{"compound": "Ba2PtO4", "space_group": "Pbam", "method": "HSE06 hybrid DFT", "volume per atom [Å³/atom]": 16.0}
{"compound": "NaLi3Te2", "space_group": "P-4m2", "method": "TASK", "harmonic mean of the directional hole effective masses [m_0]": 0.697}
{"compound": "BaCaZnP2", "space_group": "Cmc21", "method": "r2SCAN meta-GGA", "lowest zone-center optical phonon frequency (negative if imaginary) [cm^-1]": 67.17, "average lattice thermal conductivity at 300 K [W m⁻¹ K⁻¹]": 2.645, "direction-averaged lattice contribution to the thermal conductivity at 300 K with every element isotopically pure [W m⁻¹ K⁻¹]": 2.665}
{"compound": "Ca2Os2Ge2C", "space_group": "C2/m", "method": "PET-OMat-S (machine-learned potential)", "ΔEf [eV per atom]": -0.41}
{"compound": "SrCaCdAsSb", "space_group": "Cmc21", "system": "+2% uniaxial strain along [100], other dimensions held", "method": "HSE06 hybrid DFT", "lowest zone-center optical phonon frequency (negative if imaginary) [cm^-1]": 50.41}
{"compound": "CaMgTe2", "space_group": "R-3m", "method": "DFT (PBEsol)", "volume per atom [Å³/atom]": 28.4}
{"compound": "ZnAlBO4", "space_group": "I-4", "system": "-0.8% equibiaxial strain in (001)", "method": "DFT-LDA", "volume per atom [Å³/atom]": 9.8}
{"compound": "Ca2Os2Si2C", "space_group": "C2/m", "method": "HSE06 hybrid DFT", "calculated E_gap [eV]": 0.00}
{"compound": "Cu2CdPbSTe3", "space_group": "Cm", "method": "DFT-LDA", "volume per atom [Å³/atom]": 27.2}
{"compound": "CuAlSiO4", "space_group": "Imma", "method": "mBEEF", "volume per atom [Å³/atom]": 9.2}
{"compound": "trigonal BaSi2", "space_group": "P-3m1", "system": "(0001) in-plane biaxial strain of +1.5%, no out-of-plane cell relaxation", "method": "r2SCAN+D3(BJ)", "calculated E_gap [eV]": 0.00, "experiment": "unstrained BaSi2 (orthorhombic): band gap = 1.3 eV (polycrystal, resistivity vs temperature)"}
{"compound": "TiAgCu2", "space_group": "Fm-3m", "method": "PET-OMAD-S (machine-learned potential)", "remark": "without LO-TO splitting", "maximum zone-center phonon frequency (no LO-TO splitting) [cm^-1]": 243}